DFT results

r2SCAN+U shifted to the HSE06 gap gives Cu₂Mn₃O₂₄P₆Sn (P1) a calculated onset above band gap of 0.47 eV, an onset of direct absorption at 10 per μm of 2.63 eV, a direct absorption at 589 nm of 0.00 per μm and an efficiency of an ideal solar cell 0.5 μm thick by direct absorption of 13.0 %.
r2SCAN+U+rVV10 shifted to the HSE06 gap gives Cl₈H₂TlW (P-1) a calculated onset above band gap of 0.28 eV, an onset of direct absorption at 10 per μm of 2.64 eV, a direct absorption at 589 nm of 0.00 per μm and an efficiency of an ideal solar cell 0.5 μm thick by direct absorption of 14.3 %.
r2SCAN shifted to the HSE06 gap with spin–orbit coupling gives Bi₂SeTe₂ (P2₁/m) a calculated onset above band gap of 0.27 eV, an onset of direct absorption at 10 per μm of 0.81 eV, a direct absorption at 589 nm of 64 per μm and an efficiency of an ideal solar cell 0.5 μm thick by direct absorption of 3.5 %.
r2SCAN shifted to the HSE06 gap predicts that Cl₂H₂O₂SrYb (P3m1) has a calculated onset above band gap of 0.19 eV, an onset of direct absorption at 10 per μm of 3.47 eV, a direct absorption at 589 nm of 0.00 per μm and an efficiency of an ideal solar cell 0.5 μm thick by direct absorption of 12.1 %.